- rhombohedral ZnCdTe2 [R3m, no. 160], +0.75% biaxial strain in the (0001) plane: MACE-MPA-0 (machine-learned potential) volume per atom 33.6 Å³ per atom
- tetragonal ZrNbC2 [P4/mmm, no. 123]: PBEsol volume per atom 11.8 Å³ per atom
- GeSSe, nanosheet: WC (remark: doubtful) conduction band minimum below the vacuum level 5.68 eV
- trigonal Ga2CO [P3m1, no. 156]: HSE06 calculated band-gap energy 0.00 eV
- trigonal HgZnSe2 [P3m1, no. 156], +1.6% biaxial strain in the (10-10) plane, other dimensions held: HSE06 calculated band-gap energy 0.63 eV
- monoclinic Zn2GeSiN4 [Pc, no. 7], -0.5% biaxial strain in the (100) plane: PBEsol calculated direct gap E_g,dir 2.433 eV
- rhombohedral TiSiC2 [R3m, no. 160], -0.75% biaxial strain in the (0001) plane: PET-OMat-S+D3(BJ) (machine-learned potential) volume per atom 11.5 Å³ per atom
- monoclinic sodium hydroxide, +0.75% biaxial strain in the (010) plane: PBEsol maximum distance from H to its first-shell neighbors 0.978 Å, out-of-plane strain ε_⊥ for the (010) orientation -0.219 %
- triclinic Mg4SnGeSi2O12 [P1, no. 1], -1% biaxial strain in the (100) plane: PBEsol (remark: doubtful) hole effective mass m_h* harmonically averaged over directions 4.073 m₀
- orthorhombic aluminum antimonide [Cmcm, no. 63]: r²SCAN mean density of states in a window of roughly ±0.2 eV centred on E_F 0.379 states/eV per atom, relative energy vs. the sphalerite-type polymorph 273.6 meV atom⁻¹
- monoclinic InAlO3 [Cm, no. 8], +2% biaxial strain in the (010) plane: PBE energy difference ΔE with respect to the unstrained lattice 7.289 meV atom⁻¹, average in-plane normal stress (+ tensile, − compressive) 5.150 GPa
- rhombohedral Sc3In2N5 [R-3m, no. 166], at 4 GPa: PBEsol hole effective mass m_h* harmonically averaged over directions 0.396 m₀